Calculated properties

Sr₂TeSe₂ (No. 139), at 4 GPa; rMS-RPBEl; electron effective mass: 0.32 electron masses
ordered PbS₀.₄Se₀.₂Te₀.₄ (No. 107), +3% biaxial strain in the (110) plane; PBEsol; electron effective mass: 0.40 electron masses